Computed values

vacancy-ordered double perovskite Cs2ZrI6 | HSE06 | computed band-gap energy 2.61 eV
orthorhombic Ba3Pb5S8 (Pmm2) | DD-r²SCANH with spin-orbit coupling | computed band-gap energy 1.70 eV
NaDyTi2O6 (P21/m) | HSE06 (remark: 4f levels left out) | computed band-gap energy 3.87 eV
orthorhombic NaAsTe2 (Ccc2) | r²SCAN+rVV10 | computed band-gap energy 1.14 eV
orthorhombic AgPb2SbTe4 (Cmmm) | r²SCAN+rVV10 | computed band-gap energy 0.00 eV
cubic CsAlO2 (Fd-3m) | DD-r²SCANH with spin-orbit coupling | computed band-gap energy 8.04 eV
orthorhombic Rb2C2O4 (Pbam) | an optimally tuned hybrid with spin-orbit coupling | computed band-gap energy 7.26 eV
tetragonal MgGa2Te4 (P-42m) | DD-RSH-CAM with spin-orbit coupling | computed band-gap energy 1.50 eV